Calculated properties

monoclinic Li₂YBiTe₄ (space group P2/m), substitutional Sn on the Bi site (Sn_Bi), 1 in 4 / HSE06 hybrid DFT / theoretical max. energy gap near EF: 1.150 eV / theoretical energy gap between occupied and unoccupied states: 0.000 eV
tetragonal Cs₂GeI₄ (space group I4/mmm) / r2SCAN meta-GGA / average volume per atom: 47.7 A^3/atom
orthorhombic MgSnO₂(010) (space group Ama2), 9.3 Å film / r2SCAN meta-GGA / surface energy γ: 0.89 J m⁻²
hexagonal Y₂LuScO₆ (space group P6̄m2) / SCAN+rVV10 (remark: doubtful: it includes the strain energy of another functional's geometry) / E_f: -3.93 eV atom⁻¹
La5Pt2 (space group C2/c) / r2SCAN meta-GGA / near-Fermi-level density of states (DOS, window half-width ≈ 0.4 eV): 1.111 states/eV per atom
MgI2 (space group P3m1), Se substituting for I (site 3 of 6), 1 in 24 / rVV10 / substitution energy: 1.95 eV
cubic Ir₄Cu₃O₁₂ (space group Im3̄), substitutional Rh on the Ir site (Rh_Ir), 1 in 8 / DFT (PBEsol) / near-Fermi-level density of states (DOS, window half-width ≈ 0.4 eV): 0.742 states/eV per atom / highest spin moment of any atom: 0.108 μ_B
tetragonal NbNi₈(100) (space group I4/mmm), 7.5 Å film / HSE06 hybrid DFT (remark: doubtful) / work function φ: 4.34 eV